First-principles data

| compound | symmetry | method | remark | magnetic moment [μB/atom] |
|---|---|---|---|---|
| Cs4GeSiAs4 | I222, #23 | r2SCAN | - | 0.00 |
| Rb3Ac2AuS4 | P21/c, #14 | r2SCAN | - | 0.00 |
| Ti6ON2 | P-31m, #162 | r2SCAN | - | 0.00 |
| NbO2 | P21/c, #14 | r2SCAN | - | 0.00 |
| CoGaAl2O6 | Cm, #8 | r2SCAN | - | 0.00 |
| NiRhBi4 | P2/m, #10 | r2SCAN | - | 0.00 |
| BiSbTeS2 | Pnma | r2SCAN+D4 | - | 0.00 |
| Y7V8O24 | P1, #1 | r2SCAN | - | 0.00 |
| Zr2Be2I | P63/mmc, #194 | r2SCAN | - | 0.00 |
| YMgCo4 | F-43m | r2SCAN | - | 0.93 |
| TlErZnS3 | R-3m, #166 | r2SCAN+rVV10 | 4f moments left out | 0.00 |
| AuSi7(P2O7)8 | P-1, #2 | r2SCAN | the magnetic order is undecided | 0.01 |
| Mn3Nb8O16 | Cm | r2SCAN | - | 0.00 |
| Na2Al2Si2Te2Se5S | P1, #1 | r2SCAN+rVV10 | - | 0.00 |
| Sr7Cu24PdO32 | Cmm2 | r2SCAN+U | - | 0.00 |
| NaBa3SiS3 | I-43m | r2SCAN | - | 0.00 |